[r²SCAN] Mg5CdTe2O12 (P31): D_calc = 4.93 g/cm3, atomisation energy per atom = 4.56 eV atom⁻¹
[PBEsol] YScSe2 (P-3m1): D_calc = 5.60 g/cm3, N(EF) = 0.68 per eV per atom
[r²SCAN+rVV10] BaHgO2 (P21212): D_calc = 7.87 g/cm3, atomisation energy per atom = 3.94 eV atom⁻¹
[r²SCAN] Au₂TlSb (Pmc2₁), no spin: D_calc = 11.08 g/cm3, atomisation energy per atom = 2.94 eV atom⁻¹, N(EF) = 0.175 per eV per atom